Computed values

| Formula | Symmetry | System | Functional | Remark | Bulk modulus [GPa] | experimental value |
|---|---|---|---|---|---|---|
| TiHfPb2N4 | Pmc2_1 | 2 + 2 superlattice | PET-OMat-S (machine-learned potential) | - | 76 | - |
| Ti2NiCu | P4/nmm | - | EAM (force field) | - | 114 | - |
| tetragonal rutile tin dioxide | - | - | LDA | - | 195 | bulk modulus 205 GPa |
| Pt2SrBaAsP | P-3m1 | 2 + 2 superlattice | PET-OMat-S (machine-learned potential) | - | 74 | - |
| CoNiSi2Ge2 | P4mm | 1 + 1 superlattice | PET-OMat-S (machine-learned potential) | - | 131 | - |
| NiCo2Mn | P3m1 | - | SevenNet-0 (machine-learned potential) | - | 243 | - |
| ZrWC | P3m1 | - | PET-MAD-S 1.6 (machine-learned potential) | - | 211 | - |
| ZnCd2Se2Te | Imm2 | - | SevenNet-0 (machine-learned potential) | - | 43 | - |
| Ag3Al3Li2 | Pmmn | 2 + 2 superlattice | PET-MAD-S 1.6 (machine-learned potential) | - | 68 | - |
| W4S4Se3Te | Pm | - | GFN1-xTB (tight binding) | doubtful: it relaxed to a cell whose proportions differ from the given one's by over 8% | 67 | - |
| Ni2Ir2GeSi3 | Pm | - | PET-OMat-S (machine-learned potential) | - | 179 | - |
| PdNi | P-3m1 | 2 + 2 superlattice | PET-OMat-S (machine-learned potential) | - | 176 | - |
| BiLaCa | Cmm2 | 2 + 2 superlattice | PET-OMAD-S (machine-learned potential) | - | 38 | - |
| AgNaCl2 | P4/mmm | 1 + 1 superlattice | PBE | - | 33 | - |
| Ni4PtPdFe2 | Pmm2 | 1 + 1 superlattice | MACE-MPA-0 (machine-learned potential) | - | 200 | - |
| ZnMgPI | Pm | 1 + 1 superlattice | SevenNet-l3i5 (machine-learned potential) | - | 29 | - |
| AlNaS2 | P3m1 | - | SevenNet-l3i5 (machine-learned potential) | - | 32 | - |
| Fe2CaSrO4 | P4/mmm | 1 + 1 superlattice | PET-OMat-S (machine-learned potential) | - | 97 | - |
| GaBP2O8 | P-4 | 1 + 1 superlattice | PBEsol | - | 39 | - |
| NbMoSe4 | Cm | - | GFN1-xTB (tight binding) | - | 60 | - |
| ScLiSe2 | P-6m2 | - | PET-MAD-S 1.6 (machine-learned potential) | - | 50 | - |
| AuAgCs2O2 | C2/m | 1 + 1 superlattice | SevenNet-0 (machine-learned potential) | - | 16 | - |
| Ga2Al2PAs2Sb | Amm2 | 1 + 1 superlattice | PET-OMAD-S+D3(BJ) (machine-learned potential) | - | 68 | - |
| GaInAlP3 | Pm | 1 + 1 superlattice | GFN1-xTB (tight binding) | - | 71 | - |
| ZrHf2CBN | Pc | 2 + 2 superlattice | PET-OMat-S (machine-learned potential) | - | 210 | - |
| MoTiSi2 | P-6m2 | - | PET-OMAD-S (machine-learned potential) | - | 158 | - |
| Au2Ag2Pt | P2/c | 2 + 2 superlattice | PET-OMat-S (machine-learned potential) | - | 132 | - |
| AuIrNb6 | P-4m2 | 2 + 2 superlattice | PET-MAD-S 1.6 (machine-learned potential) | - | 167 | - |
| tungsten sulfoselenide | P-3m1 | 4 + 4 superlattice | PBE+D3(BJ) | - | 62 | - |
| NiNbZr2Si4 | Pm | - | PET-OMat-S (machine-learned potential) | - | 145 | - |
| NiAgCu2 | I4/mmm | - | SevenNet-0 (machine-learned potential) | - | 130 | - |
| Al4P3As | Amm2 | - | GFN1-xTB (tight binding) | - | 70 | - |